{"compound": "Ta2MnB2", "space_group": "P4/mbm", "method": "r2SCAN", "computed band gap [eV]": 0.00}